Computed values

Within GGA-PBEsol, ordered Mg0.5Zn0.5KHF2 (I4/mmm) (remark: doubtful: the cell and its end members may not have kept one structure) is found to have a formation energy referenced to the Fm-3m phases of MgK2ZnF6 and MgK2ZnH6 of -34.10 meV atom⁻¹.